First-principles data

DFT (PBEsol) gives tetragonal Mn3Co3GaSi (P4mm) an energy of formation of -0.18 eV per atom.

PET-OMat-S (machine-learned potential) gives AgCuPdSn (F-43m) an energy of formation of -0.14 eV per atom.